We ran LC-ωPBE-D3(BJ)/SMD//B3LYP-D4 on the aqueous oxidation of the Si-P bond of SiH2(OH)-PH2 (a cluster model of phosphorus-doped silicon) by peracetic acid (3 further explicit waters, etchant at 1 mol/L, multistep oxidation) (remark: this method missed its lab check; the change with temperature is unreliable; B3LYP-D4 and ωB97M-V disagree, so the saddle may be misplaced) and found that its log10 of the Eyring rate constant per bond (s⁻¹) at 80 °C and 1 M etchant is -4.8. When aq. H₂O₂ oxidation of In(OH)₂(H₂O)-NH₂ (In-N bond, InN cluster model) (3 additional explicit water molecules, 1 M etchant, stepwise oxidation) is calculated with ωB97M-V/C-PCM//B3LYP-D4 (remark: this method missed its lab check; the change with temperature is unreliable; probably too high, as this functional overestimates saddles with a long O-O bond; the metal has fewer neighbors than in many solids, so may react far more easily than its film; the metal may hold too few waters; ωB97M-V's barriers on metals are below measured ones), the log10 of the Eyring rate constant per bond (s⁻¹) at 80 °C and 1 M etchant is -8.7. When the aqueous cleavage of the Si-O bond of Si(OSi(OH)3)F2-OSi(OH)3 (a cluster model of SiO2) by HF with H3O⁺ (3 extra explicit H2O, [preassociated etchant] = 1 M, associative mechanism) is calculated with LC-ωPBE-D3(BJ)/SMD//B3LYP-D4 (remark: this method missed its lab check; the change with temperature is unreliable), the log10 of the Eyring rate constant per bond (s⁻¹) at 80 °C and 1 M preassociated etchant is 3.4. When H₃O⁺-mediated Si–O bond hydrolysis in SiF₃–OSiF₃ (SiO₂ cluster model) in aqueous solution (3 additional explicit water molecules, 1 M etchant, associative mechanism) is calculated with ωB97M-V/C-PCM//B3LYP-D4 (remark: this method missed its lab check; the change with temperature is unreliable; probably too high, as the hydronium must stay beside the bond), the log10 of the Eyring rate constant per bond (s⁻¹) at 80 °C and 1 M etchant is -2.1 and the log10 of the Eyring rate constant per bond (s⁻¹) at 160 °C and 1 M etchant is -1.5. When aqueous Si-O scission with HCl as the etching species (Si(OSiH₃)₃-OH cluster for SiO₂) (1 M pre-complexed etchant, +3 explicit H2O, direct reaction, no adduct formed) is calculated with PBE0-D3(BJ)/SMD//B3LYP-D4 (remark: this method missed its lab check; the change with temperature is unreliable), the log10 of the Eyring rate constant per bond (s⁻¹) at 80 °C and 1 M preassociated etchant is -1.4. We ran r2SCAN-D4/SMD//B3LYP-D4 on F⁻-mediated splitting of Sn(OH)₃-OSn(OH)₃ (SnO₂ model cluster) at its Sn–O bond under aqueous conditions (1 M etchant, 4 more waters treated explicitly, bond from the metal to the incoming group forms first) (remark: this method missed its lab check; the change with temperature is unreliable; the metal has fewer neighbors than in many solids, so may react far more easily than its film; the metal may hold too few waters; ωB97M-V's barriers on metals are below measured ones; forms with a further bridge, which can be much lower, were left out) and found that its log10 of the Eyring rate constant per bond (s⁻¹) at 80 °C and 1 M etchant is 5.4. When hydrolytic Si–N scission mediated by aqueous H₃PO₄ in a Si(NHSiH₃)₂F-NHSiH₃ cluster representing silicon nitride (3 additional explicit water molecules, 1 M etchant, associative mechanism) is calculated with r2SCAN-D4/SMD//B3LYP-D4 (remark: this method missed its lab check; the change with temperature is unreliable; ωB97M-V's Si-N barriers are far below those from measured etch rates), the log10 of the Eyring rate constant per bond (s⁻¹) at 80 °C and 1 M etchant is 4.9 and the log10 of the Eyring rate constant per bond (s⁻¹) at 160 °C and 1 M etchant is 5.0. We ran DLPNO-CCSD(T)/CBS//B3LYP-D4 plus ωB97M-V/SMD solvation on the aqueous cleavage of the Si-Cl bond of Si(OSiH3)2(OH)-Cl (a cluster model of SiO2 with leftover Cl) by F⁻ (3 additional explicit water molecules, 1 M etchant, associative mechanism) (remark: this method missed its lab check; the change with temperature is unreliable) and found that its log10 of the Eyring rate constant per bond (s⁻¹) at 80 °C and 1 M etchant is 6.4. When the aqueous cleavage of the Si-O bond of Si(CH2SiH3)(OH)2-OSiH3 (a cluster model of a low-k film or a silane's monolayer) by acid hydrolysis with H3O⁺ (3 additional explicit water molecules, 1 M etchant, associative mechanism) is calculated with PBE0-D3(BJ)/SMD//B3LYP-D4 (remark: this method missed its lab check; the change with temperature is unreliable; probably too high, as the hydronium must stay beside the bond), the log10 of the Eyring rate constant per bond (s⁻¹) at 80 °C and 1 M etchant is -3.6 and the log10 of the Eyring rate constant per bond (s⁻¹) at 160 °C and 1 M etchant is -2.4. We ran PBE0-D3(BJ)/SMD//B3LYP-D4 on aqueous-phase rupture of the Ge–N linkage in Ge(OH)₃-NH₂, a molecular model of surface-oxidised germanium nitride, by H₂O₂ whose O–O bond stays unbroken (3 additional explicit water molecules, 1 M etchant, associative mechanism) (remark: this method missed its lab check; the change with temperature is unreliable) and found that its log10 of the Eyring rate constant per bond (s⁻¹) at 80 °C and 1 M etchant is 5.2. We ran PBE0-D3(BJ)/SMD//B3LYP-D4 on the aqueous cleavage of the Nb-N bond of NbO(OH)2-NHNbO(OH)2 (a cluster model of the oxidised surface of a nitride of Nb) by OH⁻ (3 further explicit waters, etchant at 1 mol/L, hydrolysis) (remark: this method missed its lab check; the change with temperature is unreliable; the metal has fewer neighbors than in many solids, so may react far more easily than its film; the metal may hold too few waters; ωB97M-V's barriers on metals are below measured ones; forms with a further bridge, which can be much lower, were left out) and found that its log10 of the Eyring rate constant per bond (s⁻¹) at 80 °C and 1 M etchant is 6.3. We ran LC-ωPBE-D3(BJ)/SMD//B3LYP-D4 on the aqueous cleavage of the Si-As bond of Si(OH)3-AsH2 (a cluster model of arsenic-doped silicon) by HF (3 additional explicit water molecules, 1 M etchant, associative mechanism) (remark: this method missed its lab check; the change with temperature is unreliable) and found that its log10 of the Eyring rate constant per bond (s⁻¹) at 80 °C and 1 M etchant is 1.6.